Computed values

Eu5O4(SeO3)2Cl3 (C2/m) | DFT (r2SCAN) | calculated least direct gap: 0.07 eV